Calculated properties

HfZr₃O₈ (space group Pmm2), +1.5% (010) biaxial strain | PW91 | theoretical band gap Eg 4.12 eV
wurtzite MgTe (space group P6₃mc), -3% (0001) biaxial strain | DFT-PBE | theoretical band gap Eg 2.36 eV [observed: unstrained MgTe (β, wurtzite, P63mc): band gap = 3.49 eV (direct)]